Simulation summary

SiO₂ (C2/m, No. 12)
functional: HSE06, on the structure from r2SCAN
ε∞ (HSE06): 2.28
expt.: SiO2 (phase not stated): electronic permittivity = 2.37

MnO₂ (Pbcn, No. 60)
functional: HSE06, on the structure from r2SCAN+U
ε∞ (HSE06): 8.52